At the AM05 level, a neutral Pb-on-Se antisite defect (site 2 of 5) in Pb2Sn4Se5Te (space group #156) (36-atom cell, from the pure elements) (remark: doubtful: it includes the strain energy of another functional's geometry) shows a formation energy of 2.31 eV.
According to DFT (r2SCAN), a neutral Cr vacancy (14-fold site) in Ta13Cr3 (space group Amm2) (32-atom cell, Ta-rich) has a formation energy of 3.11 eV.
According to hybrid DFT (HSE06), a neutral Zn vacancy defect (site 1 of 2) in Hg2Zn2Se3Te (space group #160) (32-atom cell, from the pure elements) (remark: doubtful: it includes the strain energy of another functional's geometry) has a formation energy of 3.24 eV.
According to DFT (r2SCAN), a neutral Ga vacancy defect (site 2 of 3) in InGa5AsSb5 (space group #3) (24-atom cell, from the pure elements) (remark: doubtful: the k-mesh, or the interpolation on it, may be too coarse) has a formation energy of 2.22 eV.
According to DFT (r2SCAN), a neutral Mg vacancy defect (next to 3 Ge, 1 Ir, 4 Mg and 3 Pd) in Mg4IrPdGe2 (space group #187) (32-atom cell, from the pure elements) has a formation energy of 0.59 eV.
At the DFT (LDA) level, the neutral C self-interstitial in Zr6CN2 (space group #162) (27-atom cell, from the pure elements) (remark: doubtful: it includes the strain energy of another functional's geometry) shows a formation energy of -2.24 eV.
At the hybrid DFT (HSE06) level, a neutral C vacancy defect (site 2 of 2) in Hf8C3N3S2 (space group #164) (48-atom cell, from the pure elements) (remark: doubtful: it includes the strain energy of another functional's geometry) shows a formation energy of 2.16 eV.
At the MACE-MPA-0 (machine-learned potential) level, a neutral In vacancy in InSn3Te4 (space group P4/mmm) (32-atom cell, from the pure elements) shows a formation energy of 0.51 eV.
At the r2SCAN+rVV10 level, a neutral Al-on-S antisite defect (site 3 of 3) in dialuminum trisulfide (space group #12) (60-atom cell, Al-rich) shows a formation energy of 2.41 eV.
At the r2SCAN+SOC level, a neutral Pt vacancy defect (site 5 of 5) in Pt7Cu5 (space group #25) (36-atom cell, Cu-rich) (remark: doubtful: it includes the strain energy of another functional's geometry) shows a formation energy of 1.18 eV.
According to PET-OMat-S+D3(BJ) (machine-learned potential), a neutral Hg vacancy in AgCuHgSnTe4 (space group I-4) (32-atom cell, from the pure elements) has a formation energy of 0.92 eV.
At the DFT (LDA) level, a neutral Hg vacancy defect (site 3 of 3) in CdHg2Te3 (space group #25) (24-atom cell, from the pure elements) (remark: doubtful: it includes the strain energy of another functional's geometry) shows a formation energy of 2.13 eV.
At the DFT (r2SCAN) level, a neutral Ir vacancy defect (next to 6 Al and 5 Cu) in Ir2Cu3Al3 (space group #156) (32-atom cell, from the pure elements) shows a formation energy of 2.00 eV.
At the r2SCAN+rVV10+SOC level, a neutral Cu vacancy in HfTiNi2Cu2Ga2 (space group P-4m2) (32-atom cell, from the pure elements) (remark: doubtful: it includes the strain energy of another functional's geometry) shows a formation energy of 0.19 eV.
According to DFT (LDA), a neutral Sb vacancy defect in InB4PSb4 (space group #82) (30-atom cell, from the pure elements) (remark: doubtful: it includes the strain energy of another functional's geometry) has a formation energy of 2.11 eV.
At the hybrid DFT (HSE06) level, a neutral Pt vacancy in PtAl4Si (space group P4/mmm) (24-atom cell, from the pure elements) (remark: doubtful: it includes the strain energy of another functional's geometry) shows a formation energy of 5.33 eV.